Simulation summary

1. bare amorphous HfO2, etch step HCl(g) → Cl (on 1 Hf) + H (on 1 O) (HCl splitting its H-Cl bond, starting over Hf and O), 1.19 nm² cell: ωB97M-V//r²SCAN+rVV10 (remark: not checked against measurements; one patch of a glass that a learned potential made) E$_{ads}$ of the reactant prior to reaction (more negative = stronger binding) -0.39 eV, ΔE from the separated reactants to the product -2.25 eV
2. Cl_O in low-density a-InGaZnO$_4$ (5.24 g/cm³), O site originally coordinated by two Zn at 1.99 and 2.00 Å and two In at 2.05 and 2.16 Å: HSE06 (relaxed in HSE06) (remark: a learned potential made the glass; not checked against measurements; one site in one model; the ion has left its site, so it's more like an interstitial near a neutral vacancy; includes a lasting rearrangement of the glass) (+/-) CTL below the CBM -0.65 eV
3. aqueous reaction in which H$_3$PO$_4$ breaks the Sn-O bond of the Sn(CH$_3$)(OH)$_2$-OSn(OH)$_2$CH$_3$ cluster (a model for a tin-oxo metal oxide resist), explicit solvation by 3 extra H2O, etchant conc. 1 M, alternate mechanism to the lowest found, via initial addition of the new ligand to the metal: ωB97M-V/C-PCM//B3LYP-D4 (remark: this method missed its lab check; rough, as a constrained structure stands in for a saddle; the metal has fewer neighbors than in many solids, so may react far more easily than its film; the metal may hold too few waters; ωB97M-V's barriers on metals are below measured ones; forms with a further bridge, which can be much lower, were left out) maximum Gibbs energy rise from the reactants or any minimum to a later transition state at 25 °C 53.2 kJ mol⁻¹
4. surface reaction cyclo[C(CH$_3$)CH$_2$CH$_2$CH$_2$CH$_2$](ads) → cyclo[C(CH$_3$)CH$_2$CH$_2$CH$_2$CH](ads) + H(ads) on Rh(111): rev-vdW-DF2 (remark: this method missed its lab check) reaction barrier measured from the adsorbed reactant 0.22 eV
5. isolated neutral Sn–Os atom pair, putative electronic ground state: scalar-relativistic r²SCAN highest occupied molecular orbital (HOMO) energy at r = 0.4 Å -4.92 eV, highest occupied molecular orbital (HOMO) energy at r = 0.45 Å -5.34 eV, highest occupied molecular orbital (HOMO) energy at r = 0.5 Å -3.88 eV, highest occupied molecular orbital (HOMO) energy at r = 0.6 Å -5.98 eV, highest occupied molecular orbital (HOMO) energy at r = 0.7 Å -5.64 eV, highest occupied molecular orbital (HOMO) energy at r = 0.8 Å -5.68 eV
6. reaction AlH3(N(CH3)3)* → AlH3* + N(CH3)3* on Al/Ni-terminated NiAl(110) precovered with 2.4 acac per nm², 1.64 nm² cell, acac: acetylacetonate: r²SCAN+rVV10//rev-vdW-DF2 (remark: the same calculation in rev-vdW-DF2 missed its lab check on clean surfaces' barriers; the clean surface's cell may differ in width; the clean surface's value is doubtful) E$_{TS}$(covered) − E$_{TS}$(clean), both relative to the gas phase -0.14 eV
7. α-cristobalite SiO2(101) with 4.9 single silanols per nm², N atom (in Cl2H2HfN; bonded to 2 H and Hf; accepting an H bond from O) of the adsorbed product of the step O-HfCl3* + NH3 → O-HfCl2(NH2)* + HCl (earlier: HfCl4 binds at O-H and loses Cl as HCl), coverage 0.61 per nm²: r²SCAN on r²SCAN+rVV10 geometries (remark: the product may have lower forms) initial-state Bader charge of N (no core hole) -1.41 e, QTAIM charge of N in the presence of the core hole, including the hole's charge -1.27 e, Bader electrons gained by the adsorbate upon core-hole creation (overestimates the charge transfer) 0.17
8. the gas-phase dissociation ZrS2⁺ → ZrS⁺ + S: ωB97M-V//ωB97X-D3(BJ) (remark: not checked against measurements) dissociation energy at 0 K 3.74 eV